DFT results

formula; space group; system; functional; median mean free path of heat-carrying phonons [nm]; median group velocity of heat-carrying phonons [km s⁻¹]; median heat-carrier lifetime [ps]
cubic Ba2AgSb; Fm-3m; 300 K; r2SCAN+rVV10; 6.4; 1.3; 4.5
monoclinic Ca2ScTaO6; P21/m; 600 K; r2SCAN; 8.6; 3.2; 2.7